Simulation summary

Within r2SCAN+rVV10, mercury telluride [Pa-3, #205] is found to have a K0 of 42 GPa. As measured, HgTe (F-43m) has a bulk modulus of 45.5 GPa.

Within r2SCAN+rVV10, La₆PdI₈ [R-3, #148] is found to have a ρ of 5.68 g/cm^3, a decomposition energy (negative if stable) of 46 meV per atom, an energy of cohesion of 4.17 eV/atom and a total DOS at the Fermi energy of 0.43 per eV per atom.

MnTiN2 [P4/nmm] was studied in r²SCAN, where its V/N equals 10 Å³/atom.

Si(SO₄)₂ [P2₁/c, #14] (carriers: electrons) was studied in HSE06, where its HSE06 electron effective mass along the lightest direction equals 0.48 m_e, its HSE06 conduction-band effective mass in the heavy-mass direction equals 0.95 m_e, its assured HSE06 electron DOS effective mass equals 0.60 m_e, its electron Fermi-surface complexity factor calculated with the HSE06 hybrid functional equals 1, its assured Fermi surface complexity factor for electrons from HSE06 equals 1 and its min[E_CB2(k) − E_CB1(k)] for k near the CBM (HSE06) equals 1.45 eV.

Cs₂CaH₄ [I4/mmm, #139] was studied in HSE06, where its calculated E_gap equals 4.0 eV.

Within r2SCAN+rVV10, NaTi₅O₄ (0001) [P6₃/mmc, #194] is found to have a vacuum work function of 2.8 eV.

Within PBEsol, BaSr2La3Te6 [P-4m2] is found to have a modulus of elasticity in shear of 24 GPa and a Young's modulus E of 62 GPa.

BaPdZn [P6₃/mmc, #194] was studied in PBEsol, where its V/N equals 26 Å³/atom.

Within r²SCAN, the (111) surface of Ba4Cd4Ge19 [I-43m] (remark: may be polar) is found to have a specific surface energy of 0.7 J m-2.

Ta₃AsS₆ [P6₃, #173] was studied in r²SCAN, where its formation energy from the elements equals -1.0 eV/atom.

Within r2SCAN+U, nickel pyrovanadate [P2₁/c, #14] is found to have a formation energy from the elements of -2.0 eV/atom.

The (10-11) surface plane of Ba₄Zr₃O₉(TeO₃) [R3m, #160] was studied in r²SCAN, where its specific surface energy equals 1.1 J m-2.

Within r²SCAN, CuPF6 [R-3] is found to have a modulus of elasticity in shear of 5 GPa and a Young's modulus E of 13 GPa.

Within r²SCAN, NaSr₃Be₃(BO₃)₃F₄ (11-20) [R3m, #160] is found to have a specific surface energy of 1.4 J m-2.

Within HSE06, K₂Sn₂O₃ [C2/m, #12] is found to have a calculated E_gap of 1.7 eV.

TiCoGe [F-43m, #216] was studied in r²SCAN (remark: the magnetic order is undecided), where its maximum local magnetic moment equals 0.46 μ_B, its volume magnetization μ0M equals 0.26 T, its spin polarization ratio at the Fermi energy (absolute value) equals 89 % and its E(lowest non-FM order) − E(FM) equals 2 meV per magnetic atom.

NaPd2 [P63/mmc] was studied in r²SCAN, where its magnetic moment per atom equals 0.0 μ_B/atom.

Within HSE06, FrPrF₄ [Pnma, #62] (remark: 4f levels left out) is found to have a calculated E_gap of 8.2 eV.

Within r2SCAN+rVV10, CdZn3S4 [P-43m] is found to have a magnetic moment per atom of 0.0 μ_B/atom.

Within r²SCAN, Dy12Si12O41 [C2/m] is found to have a V/N of 13 Å³/atom.

Within r2SCAN+rVV10, Sn₄As₃ [R-3m, #166] is found to have an average surface energy of the equilibrium crystal shape of 0.58 J m-2, an area fraction of the dominant facet family in the Wulff shape of 26 %, a flatness of the equilibrium crystal habit of 1.12, an elongation of the equilibrium morphology of 1, a sphericity (Wulff construction) of 0.95 and an E_form (5 nm NP) of 0.026 eV/atom.

Ti₆N₅ [C2/m, #12] was studied in r²SCAN, where its magnetic moment per atom equals 0.0 μ_B/atom.

Within r2SCAN+rVV10, Rb₂In₆WMo₂₃Se₁₀S₁₄ [Pm, #6] is found to have a modulus of elasticity in shear of 23 GPa and a Young's modulus E of 59 GPa.

Within r²SCAN, PtGa₃ [Cmcm, #63] is found to have a ρ of 9.59 g/cm^3, a decomposition energy (negative if stable) of 65 meV per atom, an energy of cohesion of 3.96 eV/atom and a total DOS at the Fermi energy of 0.25 per eV per atom.

Within r2SCAN+rVV10, Hg₂In₈SnSe₃S₁₃ [Cm, #8] is found to have a modulus of elasticity in shear of 23 GPa and a Young's modulus E of 61 GPa.

Ni₆RhCu [Fm-3m, #225] was studied in r²SCAN, where its K0 equals 213 GPa.

Within r²SCAN, HfNbC₂ (110) [P4/nmm, #129] is found to have a r2SCAN molecular adsorption energy of H₂O of -0.74 eV.

FeCoBe₂ (114) [I4/mmm, #139] was studied in r²SCAN (remark: perhaps lowered by a distortion), where its specific surface energy equals 2.6 J m-2.

Within r²SCAN, SrRu₂Si₂ [I4/mmm, #139] is found to have a ρ of 6.26 g/cm^3, a decomposition energy (negative if stable) of 23 meV per atom, an energy of cohesion of 5.48 eV/atom and a total DOS at the Fermi energy of 0.36 per eV per atom.

Within r²SCAN, Ta₃Ir₁₂Ge₂ [Cm, #8] is found to have a V/N of 15 Å³/atom.

Within r²SCAN, Pd₃In₂ [P-3m1, #164] is found to have a formation energy from the elements of -0.4 eV/atom.

Within r²SCAN, Co₃NiGe₄ [R3, #146] is found to have a V/N of 12 Å³/atom.